First-principles data

compound  space group  theory  result
SrMo3(BO3)4  P1  r²SCAN+U  mean phonon frequency (Sr) 136 cm-1; mean phonon frequency (Mo) 231 cm-1; mean phonon frequency (B) 888 cm-1; mean phonon frequency (O) 503 cm-1
Pb3TiO5  P21  r²SCAN  mean phonon frequency (Pb) 83 cm-1; mean phonon frequency (Ti) 371 cm-1; mean phonon frequency (O) 361 cm-1
LaCrSbO6  Cc  r²SCAN+U  mean phonon frequency (La) 113 cm-1; mean phonon frequency (Cr) 339 cm-1; mean phonon frequency (Sb) 234 cm-1; mean phonon frequency (O) 443 cm-1
LiCa3OsO6  R-3c  r²SCAN  mean phonon frequency (Li) 291 cm-1; mean phonon frequency (Ca) 219 cm-1; mean phonon frequency (Os) 195 cm-1; mean phonon frequency (O) 401 cm-1